compound & symmetry & system & theory & remark & result \\
\hline
BaLa2O4 & Fd-3m & - & GW (G₀W₀@r2SCAN) & - & calculated widest band gap in the vicinity of the Fermi level 4.752 eV; calculated E_LUMO − E_HOMO 4.752 eV \\
Hf6C5O & No. 12 & v_Hf^0 (site 1 of 2), pure-element reservoirs, 36-atom supercell & r²SCAN & - & defect formation enthalpy ΔH_f 6.6 eV \\
Fe-Co-Pd-Ni compound Fe5Co3PdNi & No. 99 & (110)-oriented surface, thickness t = 3.8 Å & PBEsol & - & E_vac − E_F 4.8 eV \\
titanium molybdenum carbide Ti5Mo2C7 & No. 166 & - & LDA & doubtful: it includes the strain energy of another functional's geometry & ΔE_f -0.7 eV per atom \\
Ti-Fe-Pd compound Ti4Fe3Pd & No. 123 & - & optB88-vdW & - & D(E) averaged from about 0.4 eV below to about 0.4 eV above E_F 0.928 states/eV per atom; spin polarization around the Fermi energy 18.65 %; largest atomic spin magnetic moment 0.710 μB \\
tin platinum selenide Sn2PtSe6 & No. 162 & F_i^0, supercell of 27 atoms & r2SCAN+rVV10 & - & largest displacement of a host atom 1.009 Å \\
Ta2CN & Cmc21 & B substituting for N, 1 in 8 & PBEsol & - & D(E) averaged from about 0.4 eV below to about 0.4 eV above E_F 0.577 states/eV per atom \\
Ag4Cd2SiGeS8 & No. 6 & - & r²SCAN & - & average distance d_avg from Si to the 4 nearest atoms 2.137 Å; average distance d_avg from Ge to the 4 nearest atoms 2.229 Å \\
calcium zinc nitride Ca2ZnN2 & No. 139 & Cu_Zn, substituted fraction x = 1/5 & PBE0 & - & calculated E_LUMO − E_HOMO 0.000 eV \\
Pd-Ag-Sn compound Pd4Ag5Sn3 & No. 156 & In_Sn (next to 6 Ag and 6 Sn), substituted fraction x = 1/12 & r²SCAN & - & a 3.104 Å; length of lattice vector c 26.41 Å; mean distance between the dopant and its 12 nearest neighbours 3.054 Å; per-atom volume change ΔV/V_0 -0.305 % \\
titanium telluride Ti2Te & No. 12 & - & PBEsol & - & D(E) averaged from about 0.4 eV below to about 0.4 eV above E_F 0.990 states/eV per atom \\
magnesium gallium nitride Mg4Ga2N & No. 141 & (110)-oriented surface, thickness t = 7.5 Å & r²SCAN & - & specific surface energy 1.3 J/m² \\
Zr-Co-Al compound ZrCo2Al & No. 225 & (110)-oriented surface, thickness t = 6.4 Å & HSE12s & - & net spin moment 0.6 μB per atom \\
Mg-Zn-Ga compound MgZnGa & No. 187 & (11-20)-oriented surface, thickness t = 8.7 Å & PBEsol+D3(BJ) & - & E_vac − E_F 4.3 eV \\
magnesium rhodium silicide Mg2Rh3Si & No. 65 & v_Mg^0 (next to 4 Mg, 8 Rh and 2 Si), supercell of 36 atoms & PBEsol & - & D(E) averaged from about 0.4 eV below to about 0.4 eV above E_F 0.326 states/eV per atom \\
In2NAs & No. 26 & - & r2SCAN+SOC & - & D(E) averaged from about 0.2 eV below to about 0.2 eV above E_F 0.045 states/eV per atom \\